Computed values

* orthorhombic ZnBe2O3 (zinc beryllium oxide) (Imm2): DFT-r2SCAN formation energy from the elements -2.5 eV atom⁻¹
* monoclinic Mg3Zn2F10 (magnesium zinc fluoride) (C2/m): DFT-r2SCAN formation energy from the elements -3.3 eV atom⁻¹
* monoclinic CaGeCl4 (C2): vdW-DF-cx formation energy from the elements -1.7 eV atom⁻¹
* wurtzite aluminum phosphide (P63mc): HSE06+D3 formation energy from the elements -0.7 eV atom⁻¹; vs expt.: AlP (F-43m): formation enthalpy = -166.5 kJ/mol (single crystal, 298 K)
* KAs4O6I (P6/mmm): r2SCAN+rVV10 formation energy from the elements -1.4 eV atom⁻¹
* orthorhombic Cs2NaCaF5 (cesium sodium calcium fluoride) (Pmmm): DFT-r2SCAN formation energy from the elements -3.3 eV atom⁻¹
* tetragonal TbErH4 (terbium erbium hydride) (P4/mmm): DFT-r2SCAN formation energy from the elements -0.8 eV atom⁻¹
* monoclinic Be2Ga5AlI12 (beryllium gallium aluminum iodide) (P21): r2SCAN+rVV10 formation energy from the elements -0.5 eV atom⁻¹
* orthorhombic Th2CoSi3 (thorium cobalt silicide) (Imm2): r2SCAN+rVV10 formation energy from the elements -0.8 eV atom⁻¹
* rhombohedral KLa5H5S4 (R3m): DFT-r2SCAN formation energy from the elements -1.6 eV atom⁻¹
* hexagonal LiBaN (lithium barium nitride) (P63/mmc): DFT-PBE formation energy from the elements -0.2 eV atom⁻¹
* CoPt4CuAl2 (P4/mmm): DFT-r2SCAN formation energy from the elements -0.7 eV atom⁻¹
* monoclinic HfZrO2 (hafnium zirconium oxide) (Cm): DFT-r2SCAN formation energy from the elements -2.9 eV atom⁻¹
* tetragonal TaO(AsO4) (P4/n): DFT-r2SCAN formation energy from the elements -2.2 eV atom⁻¹
* rhombohedral TlIF6 (R-3): vdW-DF-cx formation energy from the elements -1.7 eV atom⁻¹
* monoclinic lanthanum vanadate (LaVO4) (P21/c): DFT-r2SCAN formation energy from the elements -3.3 eV atom⁻¹
* tetragonal BaLaCu2O6 (barium lanthanum copper oxide) (P4/mmm): DFT-r2SCAN formation energy from the elements -1.9 eV atom⁻¹
* Y2Ni2I (R-3m): r2SCAN+rVV10 formation energy from the elements -0.7 eV atom⁻¹
* double perovskite Sr2CaTeO6: DFT-r2SCAN formation energy from the elements -2.6 eV atom⁻¹
* triclinic CsZrSnF7 (cesium zirconium tin fluoride) (P-1): DFT-r2SCAN formation energy from the elements -3.4 eV atom⁻¹
* tetragonal CsCaAl6Si2 (cesium calcium aluminum silicide) (P4/mmm): DFT-PBE formation energy from the elements -0.1 eV atom⁻¹
* dry ice (carbon dioxide): DFT-r2SCAN formation energy from the elements -1.4 eV atom⁻¹
* tetragonal BaY2Pb2 intermetallic (I4/mmm): DFT-PBE formation energy from the elements -0.4 eV atom⁻¹
* IrCu8 (I4/mmm): DFT-r2SCAN formation energy from the elements 0.0 eV atom⁻¹